First-principles data

We ran PBE on orthorhombic GeSi2O6 (C222, no. 21) (uniaxial strain ε = -0.8% along [001]) and found that its total energy per atom referenced to zero strain is 0.246 meV/atom and its σ_uniaxial (tensile > 0) is -0.619 GPa.
We ran PET-OMAD-S+D3(BJ) (machine-learned potential) on 3R-MoS2 (R3m) (+1.6% uniaxial strain along [11-20]) and found that its total energy per atom referenced to zero strain is 2.728 meV/atom and its σ_uniaxial (tensile > 0) is 3.431 GPa.
We ran revPBE+D3 on orthorhombic ordered Mg0.5Zn0.5O (Pmn21, no. 31) (-3% uniaxial deformation along [010], cell otherwise fixed) and found that its total energy per atom referenced to zero strain is 5.427 meV/atom and its σ_uniaxial (tensile > 0) is -4.777 GPa.
We ran PBE+D3(BJ) on trigonal ordered W0.5Mo0.5Se1.25Te0.75 (P3m1, no. 156) (sheared by +2.4% between the [11-20] and [1-100] axes) and found that its total energy per atom referenced to zero strain is 2.673 meV/atom and its σ_shear is 1.666 GPa.
When h-boron nitride (biaxial ε_∥ = -3%, (0001) plane) is calculated with optB88-vdW, the total energy per atom referenced to zero strain is 59.12 meV/atom and the mean in-plane normal stress in the tension-positive convention is -37.40 GPa.
We ran PBEsol on rhombohedral In3Al4P3As4 (R3m, no. 160) (uniaxial strain ε = +1.6% along [0001]) and found that its total energy per atom referenced to zero strain is 2.212 meV/atom and its σ_uniaxial (tensile > 0) is 1.861 GPa.
When 3C-SiC (F-43m) (-1.5% uniaxial strain along [110]) is calculated with SevenNet-l3i5 (machine-learned potential), the total energy per atom referenced to zero strain is 2.400 meV/atom and the σ_uniaxial (tensile > 0) is -4.868 GPa.
When monoclinic La2YLuO6 (Pm, no. 6) (uniaxial strain ε = -3.6% along [010]) is calculated with SevenNet-0 (machine-learned potential), the total energy per atom referenced to zero strain is -0.907 meV/atom and the σ_uniaxial (tensile > 0) is -1.423 GPa.
When monoclinic CoPdNi2 (C2/m, no. 12) (uniaxial strain ε = +2% along [100]) is calculated with EAM (force field), the total energy per atom referenced to zero strain is 2.703 meV/atom and the σ_uniaxial (tensile > 0) is 3.483 GPa.
When trigonal ordered MoS0.25SeTe0.75 (P3m1, no. 156) (biaxial ε_∥ = +2%, (0001) plane) is calculated with r2SCAN+rVV10, the total energy per atom referenced to zero strain is 10.34 meV/atom and the mean in-plane normal stress in the tension-positive convention is 3.644 GPa.
When WMoO6 (Imma) (+0.5% biaxial strain in the (100) plane) is calculated with PET-OMAD-S (machine-learned potential), the total energy per atom referenced to zero strain is 0.853 meV/atom and the mean in-plane normal stress in the tension-positive convention is 1.892 GPa.
We ran SevenNet-0 (machine-learned potential) on cubic Cs2FeCdC6N6 (Fm-3m, no. 225) (biaxial ε_∥ = +2.4%, (001) plane) and found that its total energy per atom referenced to zero strain is 3.967 meV/atom and its mean in-plane normal stress in the tension-positive convention is 1.294 GPa.
When trigonal Sn2SiGe3 (P3m1, no. 156) (biaxial ε_∥ = +1%, (0001) plane) is calculated with PET-MAD-S 1.6 (machine-learned potential), the total energy per atom referenced to zero strain is 1.929 meV/atom and the mean in-plane normal stress in the tension-positive convention is 1.159 GPa.
We ran PBE+D3(BJ) on HfPtSe4 (P2/m) (-3% biaxial strain in the (100) plane) and found that its total energy per atom referenced to zero strain is 15.05 meV/atom and its mean in-plane normal stress in the tension-positive convention is -3.511 GPa.
When monoclinic InCu7O4 (P2/m, no. 10) (biaxial ε_∥ = -1.5%, (100) plane) is calculated with MACE-MPA-0 (machine-learned potential), the total energy per atom referenced to zero strain is 0.947 meV/atom and the mean in-plane normal stress in the tension-positive convention is -0.687 GPa.
We ran MEAM (force field) on rhombohedral NiCu4 (R-3m, no. 166) (uniaxial strain ε = -2.4% along [0001]) and found that its total energy per atom referenced to zero strain is 4.844 meV/atom and its σ_uniaxial (tensile > 0) is -5.534 GPa.
When HfZrTi2O8 (Pmm2) (+3.6% uniaxial strain along [001]) is calculated with MACE-MPA-0+D3(BJ) (machine-learned potential), the total energy per atom referenced to zero strain is 6.324 meV/atom and the σ_uniaxial (tensile > 0) is 4.384 GPa.
When monoclinic ordered AlTe0.5Se0.25S0.25 (Pm, no. 6) (under biaxial strain of +1% in the (100) plane, other dimensions fixed) is calculated with PBE, the total energy per atom referenced to zero strain is 1.220 meV/atom, the mean in-plane normal stress in the tension-positive convention is 0.705 GPa and the hole effective mass m_h* harmonically averaged over directions is 1.560 m0.
When trigonal AlGa2SbAs2 (P3m1, no. 156) (biaxial ε_∥ = +3%, (10-10) plane) is calculated with PW91 (remark: doubtful: it includes the strain energy of another functional's geometry), the total energy per atom referenced to zero strain is 0.870 meV/atom.
We ran LDA on Ag2In2SSe3 (C2) (-0.75% uniaxial strain along [100]) and found that its total energy per atom referenced to zero strain is 0.165 meV/atom and its σ_uniaxial (tensile > 0) is -0.260 GPa.
When monoclinic ordered Sn0.125Si0.375Ge0.5 (Cm, no. 8) (under biaxial strain of +1.6% in the (001) plane, other dimensions fixed) is calculated with GFN1-xTB (tight binding), the total energy per atom referenced to zero strain is 6.399 meV/atom and the mean in-plane normal stress in the tension-positive convention is 2.545 GPa.
We ran PBE on a sheet of ordered SnSe0.75S0.25Te (in-plane strain: +1%, biaxial) (remark: doubtful) and found that its total energy per atom referenced to zero strain is 1.635 meV/atom.
We ran PET-OMat-S (machine-learned potential) on rhombohedral ordered CoGe0.25Si0.75 (R3, no. 146) (sheared by +3.6% between the [0001] and [11-20] axes) and found that its total energy per atom referenced to zero strain is 4.403 meV/atom and its σ_shear is 3.495 GPa.
We ran r2SCAN on zinc-blende HgSe (F-43m) (-0.75% biaxial strain in the (001) plane) and found that its total energy per atom referenced to zero strain is 0.341 meV/atom and its mean in-plane normal stress in the tension-positive convention is -0.261 GPa.